Q: What does DFT-r2SCAN give for Bi2O2Se [I4/mmm]?
A: The r2SCAN λep at 0.1 e⁻/atom doping is 0.60, the logarithmic moment ω_log of the r2SCAN Eliashberg spectral function at a doping level of 0.1 e⁻/atom is 14.1 meV, the anisotropic Tc at a doping of 0.1 electrons per atom (r2SCAN) is 3.3 K and the superconducting critical temperature Tc with 0.1 added electrons per atom in r2SCAN is 3.2 K.

Task: estimate the DFT-r2SCAN result for Ga3AlSb4 [P-43m].
Answer: r2SCAN λep at 0.1 e⁻/atom doping 0.63, logarithmic moment ω_log of the r2SCAN Eliashberg spectral function at a doping level of 0.1 e⁻/atom 7.7 meV, anisotropic Tc at a doping of 0.1 electrons per atom (r2SCAN) 2.1 K and superconducting critical temperature Tc with 0.1 added electrons per atom in r2SCAN 2.1 K

Q: What does DFT-r2SCAN give for Dy3AlS6 [Cmc21]?
A: The r2SCAN λep at 0.1 e⁻/atom doping is 0.67, the logarithmic moment ω_log of the r2SCAN Eliashberg spectral function at a doping level of 0.1 e⁻/atom is 14.3 meV, the anisotropic Tc at a doping of 0.1 electrons per atom (r2SCAN) is 5.4 K and the superconducting critical temperature Tc with 0.1 added electrons per atom in r2SCAN is 4.8 K.

Q: What does DFT-r2SCAN give for ordered GaAs0.25P0.75 [P-43m]?
A: The r2SCAN λep at 0.1 e⁻/atom doping is 0.63, the logarithmic moment ω_log of the r2SCAN Eliashberg spectral function at a doping level of 0.1 e⁻/atom is 12.0 meV, the anisotropic Tc at a doping of 0.1 electrons per atom (r2SCAN) is 3.2 K and the superconducting critical temperature Tc with 0.1 added electrons per atom in r2SCAN is 3.1 K.

Q: What does DFT-r2SCAN give for γ-In2S3?
A: The r2SCAN λep at 0.1 e⁻/atom doping is 0.30, the logarithmic moment ω_log of the r2SCAN Eliashberg spectral function at a doping level of 0.1 e⁻/atom is 17.7 meV, the anisotropic Tc at a doping of 0.1 electrons per atom (r2SCAN) is 0.0 K and the superconducting critical temperature Tc with 0.1 added electrons per atom in r2SCAN is 0.0 K.